First-principles data

r2SCAN+rVV10 gives melt-quenched amorphous (SiO₂)₀.₉₇₄(Na₂O)₀.₀₂₆ (remark: a learned potential made the glass) a mass density ρm of 2.316 g/cm^3, a modulus of elasticity of 67.577 GPa, a cation coordination number (mean) of 4.059, an average bond length of 1.673 Å and a formation energy E_f of -2.953 eV/atom.